Calculated properties

Formula & Symmetry & Case & Method & Remark & Result \\
\hline
hcp iron & - & - & GGA-PBEsol & - & density of states N(E) averaged over approximately E$_F$ ± 0.2 eV 1.167 states/eV per atom; mean Fermi velocity ⟨v$_F$⟩ 3.709 10⁵ m/s \\
orthorhombic MoPd$_4$Ag & Pmmm & ε$_{biax}$ = +1.2% in the (010) plane & WC & - & density of states N(E) averaged over approximately E$_F$ ± 0.2 eV 0.600 states/eV per atom \\
cubic CaLaSn$_4$ & F-43m & - & mBEEF & doubtful & density of states N(E) averaged over approximately E$_F$ ± 0.2 eV 0.662 states/eV per atom \\
tetragonal IrAl$_5$ & P4/mmm & - & HSE & - & density of states N(E) averaged over approximately E$_F$ ± 0.2 eV 0.271 states/eV per atom \\